DFT results

[DFT (PBEsol)] polar o-HfO2 with 3.12% of the cations replaced by Sr and 1.56% of the O sites left vacant as compensation, (111)-oriented film at -1% biaxial strain, single Hf31SrO63 special quasirandom structure (remark: not checked against measurements): mean static permittivity (at fixed strain) = 21.7, static permittivity normal to the film (at fixed strain) = 22.9, mean optical permittivity = 5.09, static permittivity along the long axis a (at fixed strain) = 19.6, static permittivity along b (at fixed strain) = 23.2, static permittivity along the polar axis c (at fixed strain) = 22.4
[RPBE] diffusion of the pair of substitutional Al and a vacancy on Ti sites along the Σ13 (510)[001] symmetric tilt grain boundary in rock-salt TiN (remark: not checked against measurements): migration barrier (along [001]) = 3.11 eV, migration barrier (along [1-50]) = 3.43 eV, migration barrier in the easiest direction minus the bulk's = -0.37 eV, migration barrier in the easiest direction minus the bulk's, plus the segregation energy = -0.93 eV
[PBE0-D3(BJ)//ωB97X-D3(BJ)] reaction POF3(g) + e⁻ → PF3⁺(g) + O⁻(g) + e⁻ (remark: not checked against measurements): thermochemical threshold energy at 0 K = 15.29 eV
[r2SCAN ΔSCF on r2SCAN+rVV10 geometries] amorphous Al2O3 surface with F at an areal density of 7.2 atoms/nm², surface Al atom (bonded to F and 4 O, and to F of the adsorbate; 1.7 Å below the adsorbate-free surface's top heavy atom) beside intact adsorbed HF, coverage = 0.90/nm2 (remark: its lab check passed, but had no case like this; one small patch, and a learned potential made the glass; the surface is metastable, as it has a lower form; at best metastable, as a reacted form is lower; a bond of the surface opens): core-level Al 2p3/2 binding-energy shift (relative to the substrate's own line) = 0.95 eV, initial-state part of the Al 2p3/2 shift (relative to the substrate's own line) = 0.63 eV, final-state (screening) part of the Al 2p3/2 shift (relative to the substrate's own line) = 0.32 eV
[r2SCAN meta-GGA] reduced-density amorphous InGaZnO4 (ρ = 5.24 g cm⁻³), O atom (bonded to 3 In; 3.42 Å from the defect) at an O vacancy (charge +2; the missing O was bonded to 1 In, 1 Ga and 1 Zn; nearest metals In at 2.5 Å, Zn at 2.7 Å, Ga at 2.8 Å, Zn at 3.0 Å and In at 3.1 Å) (remark: such values missed their lab check; a learned potential made the glass): quadrupole coupling C_Q of ¹⁷O = -4.53 MHz, field-gradient asymmetry η = 0.47
[HSE06-D3(BJ)//r2SCAN+rVV10] otherwise H-terminated GaN(0001), reaction CH3* → CH3(g) (desorption of a radical) at a surface Ga atom, H adatoms at 0.75 per surface atom, one of them on an adjacent Ga, 1.05 nm² cell (remark: not checked against measurements): desorption energy = 3.51 eV
[r2SCAN-D4/SMD//B3LYP-D4] oxidation of the Si-Si linkage in SiH2(SiH3)-SiH3 (a molecular model of silicon) in aqueous media with HOCl as the oxidant, +3 explicit H2O, 1 M etchant, 1-step oxidation (remark: this method missed its lab check): Gibbs energy barrier at 25 °C (largest rise from the reactants or any minimum reached first) = 70.7 kJ/mol, log10 of the Eyring rate per bond in s⁻¹ (25 °C, 1 mol/L of etchant) = 0.4
[harmonic transition-state theory on rev-vdW-DF2] decomposition of CCHCHCHC* to CCHCHCC* + H* over Al/Ni-terminated NiAl(110) in the presence of preadsorbed atomic oxygen (8.5 atoms/nm²), lateral cell area: 0.94 nm² (remark: this method missed its lab check on clean surfaces' barriers; the layer rearranges into a higher form than its reference, and a lower one may exist; the surface itself rearranges): log10 of the forward rate constant in s⁻¹ (200 °C) = -11.5, log10 of the forward rate constant in s⁻¹ (300 °C) = -7.2, log10 of the forward rate constant in s⁻¹ (400 °C) = -4.1, log10 of the backward rate constant in s⁻¹ (300 °C, per site at unit coverages) = 3.5